Simulation summary

TaW3SSe7 in P3m1, -0.5% uniaxial strain along [11-20]; SCAN+rVV10; density of states within about 0.4 eV of the Fermi level: 0.201 states/eV per atom
AlN₂Ti in P3m1, no. 156; HSE06; density of states within about 0.4 eV of the Fermi level: 0.299 states/eV per atom
MoS3 in P-421m; LDA; density of states within about 0.4 eV of the Fermi level: 0.588 states/eV per atom
GeSnTe₄ in Cmc2₁, no. 36; r2SCAN+rVV10; density of states within about 0.4 eV of the Fermi level: 0.335 states/eV per atom
Nb12MoW3 in I4/mmm, +1% biaxial strain in the (001) plane; r²SCAN; density of states within about 0.4 eV of the Fermi level: 1.082 states/eV per atom; energy relative to the unstrained cell: 2.676 meV/atom; mean in-plane stress, positive in tension: 2.433 GPa
C₂₆H₁₂Br₄GaS₁₄ in P2₁/m, no. 11, +0.8% isotropic strain within the (001) plane; r²SCAN; density of states within about 0.4 eV of the Fermi level: 0.056 states/eV per atom
AlB2-type yttrium diboride; rMS-RPBEl; density of states within about 0.4 eV of the Fermi level: 0.317 states/eV per atom
HgIn₄Te₃ in Cmmm, no. 65; r²SCAN; density of states within about 0.4 eV of the Fermi level: 0.380 states/eV per atom